First-principles data

| formula | symmetry | case | functional | remark | result |
|---|---|---|---|---|---|
| monoclinic ZrO2 | P21/c | N on O's site next to Sr on Zr's site, charge -1, on the O site with 3 Zr at 2.05 to 2.16 Å, atom: Zr with 6 O at 1.97 to 2.42 Å and 1 N at 2.13 Å, 2.1 Å from the defect | PBEsol ΔSCF on r2SCAN geometries | such values missed their lab check, which had only other elements | EB(Zr 3d) − EB(Zr 3d, perfect crystal) -0.59 eV |
| amorphous ZrO₂ on an amorphous Al₂O₃ substrate | - | Zr atom (bonded to 6 O at 2.04 to 2.24 Å; 3.6 Å from the defect's centre; 3.6 Å into the amorphous ZrO2 from the interface) at an O vacancy (charge 0; 4.2 Å into the amorphous ZrO2 from the interface) in a stack | r2SCAN ΔSCF on HSE06 geometries | atoms' shifts narrowly missed their lab check; one small model of the interface; includes a wider rearrangement of the stack | Zr 3d chemical shift from the average binding energy in the bulk-like region of the amorphous ZrO₂ in the absence of the defect -0.67 eV |
| orthorhombic Hf0.5Zr0.5O2(100) on amorphous SiO2 | - | Zr atom (bonded to 1 N at 1.95 Å and 6 O at 2.12 to 2.37 Å; bonded to the added N; 1.5 Å into the orthorhombic Hf0.5Zr0.5O2 from the interface) at an O vacancy with added N (charge -1; 0.8 Å into the orthorhombic Hf0.5Zr0.5O2 from the interface) in a stack | PBEsol ΔSCF on HSE06 geometries | atoms' shifts narrowly missed their lab check; one small model of the interface; the alloy is an ordered stand-in | Zr 3d core-level shift relative to the same atom in the defect-free structure -0.92 eV; Zr 3d ΔBE, initial-state part (with defect minus without, same atom) -0.72 eV; final-state relaxation contribution to the Zr 3d BE shift vs. the same atom with no defect -0.20 eV |
| alpha-Al₂O₃ | No. 167 | germanium substituting for aluminum neighboring zirconium substituting for aluminum, charge 0, atom: Zr with 6 O at 2.05 to 2.14 Å and 1 Ge at 2.55 Å, part of the defect | HSE06 ΔSCF on r2SCAN geometries | such values missed their lab check, which had only other elements | Zr 3d BE shift referenced to the zirconium-on-aluminum defect with charge +1 -2.08 eV |